DFT (r2SCAN) predicts that Al4Ir2Co (space group C2/m, no. 12) has an avg. NN distance at the Al site (5 neighbors) of 2.532 Å.

DFT-PBEsol gives HfAl2F8 (space group C2/m) (on the lattice of HfGa2F8) an avg. NN distance at the Al site (5 neighbors) of 1.975 Å.